pyrophanite (manganese metatitanate) [R-3, no. 148] | HSE06+D3 (remark: D3 may have made this false) | calculated band gap 3.61 eV